Computed values

formula  space group  case  functional  remark  result
Cl-terminated Si(100)-(2×1) (initially one Cl per dimer atom) with 3.4 Cl atoms per nm² replaced by F  -  recoil ejection of F from the surface, F bonded to 1 surface Si atom and 0.42 Å lower than the highest atom, initial velocity along the outward normal, 1.18 nm² supercell, T = 0 K  RPBE on r²SCAN geometries  the same calculation in r2SCAN missed its lab check on differences between elements' cohesive energies  E_removal (neutral F to infinite separation, unrelaxed) 5.52 eV
Al7GaN8  Cm, monoclinic  ruthenium substituting for aluminum (RuAl), chemically ordered alloy, 4b site, 4 N neighbors, mean bond length 1.89 Å  r²SCAN with HSE06 band edges  less sure for a partly filled d or f shell; the host's gap may be too narrow  (-1/-2) thermodynamic transition level above the valence band edge 4.42 eV; (-1/-2) thermodynamic transition level below the conduction band edge 0.80 eV
isolated system of one neutral rubidium atom and one neutral molybdenum atom  -  lowest state found, referenced to the free atoms  scalar-relativistic CCSD(T)  not checked against measurements  pair potential V(r) at r = 0.45 Å 3285.4 eV; pair potential V(r) at r = 0.5 Å 2342.8 eV; pair potential V(r) at r = 0.6 Å 1279.7 eV; pair potential V(r) at r = 0.7 Å 765.7 eV; pair potential V(r) at r = 0.8 Å 482.9 eV; pair potential V(r) at r = 0.9 Å 310.5 eV
gaseous GaMe2(CH2SiMe3)  -  name: dimethyl(trimethylsilylmethyl)gallium  ωB97M-V without VV10//ωB97X-D3(BJ)  not checked against measurements  electronic contribution to the mean static polarizability 19.2 Å3
HfO2  Pca21  F on O's site next to F on O's site, in its lowest form at each charge  DD-r²SCAN  the pair may not be bound; not checked against measurements  algebraically smallest eigenvalue of Pij, the elastic dipole tensor, in the +2 charge state with EF at the valence-band edge (positive if the crystal expands) -4.0 eV; elastic dipole tensor, middle principal component, q = +2, EF at VBM, positive if the defect expands the lattice 1.4 eV; elastic dipole tensor, max. principal value (q = +2, EF at VBM, > 0 for expansion) 7.1 eV
the reaction CH2CHCHNC* → CH2CHCH* + CN* on Ni-terminated δ-Ni2Si(100) (axes b < a < c)  -  -  rev-vdW-DF2  -  breaking N-C bond distance at the TS 1.88 Å; imaginary frequency of the transition state (magnitude, rigid slab) 402 cm^-1; Q_ads^TS (Bader, net) -0.72 e; ΔZPE‡ (forward) -0.08 eV
the gas-phase dissociative ionization e⁻ + Bi(vinyl)3 → Bi(vinyl)2 + C2H3⁺ + 2 e⁻  -  -  PBE0-D3(BJ)//ωB97X-D3(BJ)  not checked against measurements  0 K thermochemical threshold energy 11.02 eV
Cu  Fm-3m  S on Cu's site at the 1/2⟨110⟩ 60° dislocation, Burgers vector 1/2⟨110⟩, line along ⟨110⟩, glide plane (111), one defect per 7.6 Å of line  GGA-PBEsol  -  nearest-neighbor distance of S at the dislocation core 2.36 Å; net charge of S at the dislocation core from Löwdin population analysis -0.66 e; distance from the dislocation core center to the most stable site 3.4 Å; excess Voronoi cell volume at its preferred segregation site in the solute-free core -2.9 %
gaseous InH3(C2H4)  -  name: (ethylene)trihydridoindium  ωB97M-V//ωB97X-D3(BJ)  -  C 2p AO contribution to the excess-electron MO (optimized anion) 78 %; In 5p AO contribution to the excess-electron MO (optimized anion) 8 %; H 1s AO contribution to the excess-electron MO (optimized anion) 7 %; root-mean-square radius of the excess electron's orbital at the optimized anion geometry 2.0 Å
NiAl3  Pnma, orthorhombic  random vacancies on the Ni sublattice, defect-to-lattice-site ratio 6.2:100, corresponding to 25% of the nickel positions  GGA-PBEsol  -  electronic density of states at the Fermi energy, N(EF) 0.31 states/(eV atom)
zinc-blende GaAs  F-43m  interstitial N, charge 0, spin 1/2, about C2v symmetry, nucleus: Ga with 4 As at 2.43 to 2.45 Å, 5.8 Å from the atom with the most spin, mean of 4 alike  r²SCAN on HSE06 geometries  -  integrated spin magnetization in the atom's Voronoi volume 0.009 electrons
the gas-phase dissociative electron attachment e⁻ + GaI3 → GaI2 + I⁻  -  -  CCSD(T)//ωB97X-D3(BJ)  not checked against measurements  0 K thermochemical threshold energy -0.17 eV
NbPS  Immm, orthorhombic  r²SCAN geometry, a < b < c setting  GGA-PBEsol  -  ρλ along the a axis at constant λ 17.9 ×10⁻¹⁶ Ω m²; b-axis ρ₀λ figure of merit in the constant-mean-free-path approximation 15.2 ×10⁻¹⁶ Ω m²; c-axis ρ₀λ figure of merit in the constant-mean-free-path approximation 38.4 ×10⁻¹⁶ Ω m²; resistivity scaling figure of merit ρλ (constant-λ approximation, from orientation-averaged σ) 20.3 ×10⁻¹⁶ Ω m²
anatase TiO2 with 3 Sc for Ti and 1 interstitial Sc in 12 formula units  -  lowest arrangement found, stress-free, space group P1, the ideal anatase cell's axes a ≤ b  GGA-PBEsol  the same calculation in PBEsol on the r2SCAN+rVV10 structure missed its lab check  ε∞ along a 5.82; optical dielectric constant along the b axis 5.57; electronic (ion-clamped) permittivity along c 5.41
the aqueous oxidation of the Si-H bond of Si(OSiH3)(SiH3)2-H (a cluster model of silicon's native oxide) by HO2⁻  -  3 further explicit waters, etchant at 1 mol/L, multistep oxidation  ωB97M-V/SMD//B3LYP-D4  this method missed its lab check; probably too high, as this functional overestimates saddles with a long O-O bond  Gibbs free energy barrier at 25 °C (largest rise from the reactants or any preceding minimum) 61.5 kJ/mol; base-10 logarithm of the per-bond Eyring rate in s⁻¹ at 25 °C and an etchant concentration of 1 mol L⁻¹ 2.0; log10 of the bimolecular Eyring rate constant per bond (L mol⁻¹ s⁻¹, 25 °C, dilute limit) 3.2
a Ge dangling bond (backed by two Si and one Ge) near the interface of SiO2 on relaxed Si0.25Ge0.75(001)  -  0.9 Å into the Si0.25Ge0.75 from interface 1, total charge 0, reaction: Ge• + H2 → Ge-H + H  r²SCAN+rVV10 + transition-state theory with a kT/h prefactor  one path at one site in one model; the released atom ends up bonded, not free; the same calculation in HSE06 missed its lab check  log10(kf/s⁻¹) with zero-point energy correction at 125 °C 5.7; log10(kf/s⁻¹) with zero-point energy correction at 400 °C 8.9